First-principles data

Formula	Space group	Method	Heat of formation [eV per atom]
Li4Ca2MgSi2N6	C2/m	r2SCAN meta-GGA	-1.1
cubic B3P	Pa-3, No. 205	r2SCAN meta-GGA	-0.2
triclinic barium tungsten rhenium oxide (Ba2WRe2O12)	P-1, No. 2	r2SCAN meta-GGA	-2.4
monoclinic magnesium tantalum nitride (Mg2TaN3)	C2/m, No. 12	HSE06 hybrid DFT	-1.2